Simulation summary

- Al7B18 (R-3m): r²SCAN magnetic moment 0.00 μB/atom
- Gd2O3 (R-3c): r²SCAN magnetic moment 0.00 μB/atom
- Ba2SrLaZr2Ti2N8 (P4mm): r²SCAN+rVV10 magnetic moment 0.00 μB/atom
- V11SiO24 (P-1): r²SCAN+U magnetic moment 0.31 μB/atom